ωB97M-V//r²SCAN+rVV10 run on a-SiO2 with a Si-CH3 coverage of 4.1 nm⁻², full inhibitor layer of aniline (bound by aniline → C6H6N* + H*, opening a bond of the surface), grafting density 2.8 molecules/nm², 1.45 nm² simulation cell (remark: r2SCAN+rVV10 missed its lab check on layers' densities and losses; one patch of a glass that a learned potential made; sensitive to the site; the slab may have a lower form; this layer may not form) finished: average reaction energy per molecule = -0.70 eV, re-adsorption reaction energy of the least strongly bound molecule = -0.20 eV
optB88-vdW//r²SCAN+rVV10 run on a-Si3N4 with 4.3 NH2/nm² and 4.3 NH/nm², full inhibitor layer of ethanethiol (bound by EtSH + NH2* → C2H5S* + NH3), grafting density 3.4 molecules/nm², 1.16 nm² simulation cell (remark: r2SCAN+rVV10 missed its lab check on layers' densities and losses; one patch of a glass that a learned potential made; the slab has a lower form; this layer may not form) finished: average reaction energy per molecule = -0.28 eV, re-adsorption reaction energy of the least strongly bound molecule = -0.23 eV
rev-vdW-DF2//r²SCAN+rVV10 run on amorphous WO3 with 4.1 OH/nm² (model of the native oxide on W), full inhibitor layer of aniline (bound by aniline + OH* → C6H6N* + H2O), grafting density 2.7 molecules/nm², 1.46 nm² simulation cell (remark: r2SCAN+rVV10 missed its lab check on layers' densities and losses; one patch of a glass that a learned potential made; this layer may not form) finished: average reaction energy per molecule = 0.00 eV, re-adsorption reaction energy of the least strongly bound molecule = 0.17 eV
HSE06-D3(BJ)//r²SCAN+rVV10 run on amorphous HfO2 film surface with an areal OH density of 6.7/nm², full inhibitor layer of pyrrole (bound by pyrrole + OH* → C4H4N* + H2O), grafting density 3.3 molecules/nm², 1.19 nm² simulation cell (remark: r2SCAN+rVV10 missed its lab check on layers' densities and losses; one patch of a glass that a learned potential made; the full layer is unfavourable at 200 °C and 100 Pa) finished: average reaction energy per molecule = 0.34 eV, re-adsorption reaction energy of the least strongly bound molecule = 0.41 eV
optB88-vdW//r²SCAN+rVV10 run on clean ruthenium (0001) surface, full inhibitor layer of methoxytrimethylsilane (bound by SiMe3(OMe) → SiC4H11O* + ½ H2), grafting density 2.5 molecules/nm², 1.57 nm² simulation cell (remark: r2SCAN+rVV10 missed its lab check on layers' densities and losses; a molecule has in effect broken) finished: average reaction energy per molecule = -0.93 eV, re-adsorption reaction energy of the least strongly bound molecule = -0.68 eV
HSE06-D3(BJ)//r²SCAN+rVV10 run on native copper oxide modeled as Cu2O(100) with 5.6 bridging OH nm⁻², full inhibitor layer of aniline (bound by aniline + OH* → C6H6N* + H2O), grafting density 4.2 molecules/nm², 1.43 nm² simulation cell (remark: r2SCAN+rVV10 missed its lab check on layers' densities and losses) finished: average reaction energy per molecule = -0.61 eV, re-adsorption reaction energy of the least strongly bound molecule = -0.71 eV
rev-vdW-DF2//r²SCAN+rVV10 run on clean tungsten (110) surface, full inhibitor layer of methoxytrimethylsilane (bound by SiMe3(OMe) → SiC4H11O* + ½ H2), grafting density 2.7 molecules/nm², 1.48 nm² simulation cell (remark: r2SCAN+rVV10 missed its lab check on layers' densities and losses; a molecule has in effect broken) finished: average reaction energy per molecule = -1.03 eV, re-adsorption reaction energy of the least strongly bound molecule = -0.85 eV
RPBE//r²SCAN+rVV10 run on clean copper (111) surface, full inhibitor layer of butylphosphonic acid (bound by BuPO3H2 → PC4H10O3* + ½ H2), grafting density 5.4 molecules/nm², 1.48 nm² simulation cell (remark: r2SCAN+rVV10 missed its lab check on layers' densities and losses) finished: average reaction energy per molecule = 0.65 eV, re-adsorption reaction energy of the least strongly bound molecule = 2.15 eV
HSE06-D3(BJ)//r²SCAN+rVV10 run on hydroxylated m-ZrO2(-111), bridging OH coverage 4.5 nm⁻², full inhibitor layer of butanal (bound by butanal + H* → C4H9O*), grafting density 3.0 molecules/nm², 1.33 nm² simulation cell (remark: r2SCAN+rVV10 missed its lab check on layers' densities and losses) finished: average reaction energy per molecule = -1.57 eV, re-adsorption reaction energy of the least strongly bound molecule = -1.47 eV
ωB97M-V//r²SCAN+rVV10 run on NH2/NH3-terminated AlN(0001), with NH2 on 3/4 and NH3 on 1/4 of the topmost Al atoms, full inhibitor layer of butylphosphonic acid (bound by BuPO3H2 → PC4H10O3* + H*), grafting density 4.0 molecules/nm², 1.00 nm² simulation cell (remark: r2SCAN+rVV10 missed its lab check on layers' densities and losses; the polar slab has an unscreened field; this layer may not form) finished: average reaction energy per molecule = -1.56 eV, re-adsorption reaction energy of the least strongly bound molecule = -2.03 eV
HSE06-D3(BJ)//r²SCAN+rVV10 run on Cl-terminated Si(100)-(2×1), one Cl per surface dimer atom, full inhibitor layer of butanethiol (bound by BuSH + Cl* → C4H9S* + HCl), grafting density 6.8 molecules/nm², 1.18 nm² simulation cell (remark: r2SCAN+rVV10 missed its lab check on layers' densities and losses; the full layer is unfavourable at 200 °C and 100 Pa; this layer may not form) finished: average reaction energy per molecule = 0.10 eV, re-adsorption reaction energy of the least strongly bound molecule = 0.10 eV
ωB97M-V//r²SCAN+rVV10 run on amorphous Al2O3 film surface with an areal OH density of 7.2/nm², full inhibitor layer of butyltrihydroxysilane (bound by Si(nBu)(OH)3 + OH* → SiC4H11O3* + H2O), grafting density 3.6 molecules/nm², 1.11 nm² simulation cell (remark: r2SCAN+rVV10 missed its lab check on layers' densities and losses; one patch of a glass that a learned potential made; sensitive to the site; the slab has a lower form) finished: average reaction energy per molecule = -1.16 eV, re-adsorption reaction energy of the least strongly bound molecule = -1.30 eV
optB88-vdW//r²SCAN+rVV10 run on clean molybdenum (110) surface, full inhibitor layer of (dimethylamino)trimethylsilane (bound by SiMe3(NMe2) → SiC5H14N* + ½ H2), grafting density 2.0 molecules/nm², 1.54 nm² simulation cell (remark: r2SCAN+rVV10 missed its lab check on layers' densities and losses) finished: average reaction energy per molecule = -1.29 eV, re-adsorption reaction energy of the least strongly bound molecule = -1.17 eV
rev-vdW-DF2//r²SCAN+rVV10 run on bare TiN(100), full inhibitor layer of thiophene (bound by thiophene → C4H3S* + ½ H2), 1.78 nm² cell, 3.9 molecules per nm² (remark: r2SCAN+rVV10 missed its lab check on layers' densities and losses; its electronic state is in doubt; this layer may not form) finished: average reaction energy per molecule = -0.28 eV, re-adsorption reaction energy of the least strongly bound molecule = -0.27 eV
optB88-vdW//r²SCAN+rVV10 run on clean platinum (111) surface, full inhibitor layer of butylphosphonic acid (bound by BuPO3H2 → PC4H10O3* + ½ H2), grafting density 4.8 molecules/nm², 1.67 nm² simulation cell (remark: r2SCAN+rVV10 missed its lab check on layers' densities and losses; the full layer is bonded otherwise than a lone molecule) finished: average reaction energy per molecule = -1.20 eV, re-adsorption reaction energy of the least strongly bound molecule = -1.73 eV
optB88-vdW//r²SCAN+rVV10 run on amorphous TiO2 film surface with an areal OH density of 4.1/nm², full inhibitor layer of bis(dimethylamino)dimethylsilane (bound by SiMe2(NMe2)2 + H* → SiC4H12N* + C2H7N), grafting density 2.0 molecules/nm², 1.46 nm² simulation cell (remark: r2SCAN+rVV10 missed its lab check on layers' densities and losses; one patch of a glass that a learned potential made) finished: average reaction energy per molecule = -1.41 eV, re-adsorption reaction energy of the least strongly bound molecule = -1.25 eV
optB88-vdW//r²SCAN+rVV10 run on wurtzite CoO(0001) with 5.7 bridging OH per nm² (a model of cobalt's native oxide), full inhibitor layer of 3-hexyne (bound by hexyne + H* → C6H11*), 1.40 nm² cell, 2.8 molecules per nm² (remark: r2SCAN+rVV10 missed its lab check on layers' densities and losses; this layer may not form; this method nearly closes the oxide's gap) finished: average reaction energy per molecule = -2.01 eV, re-adsorption reaction energy of the least strongly bound molecule = -2.16 eV
r²SCAN+rVV10 run on clean cobalt (0001) surface, full inhibitor layer of butanethiol (bound by BuSH → C4H9S* + ½ H2), grafting density 6.1 molecules/nm², 1.47 nm² simulation cell (remark: this method missed its lab check on layers' densities and losses) finished: average reaction energy per molecule = -1.93 eV, re-adsorption reaction energy of the least strongly bound molecule = -2.07 eV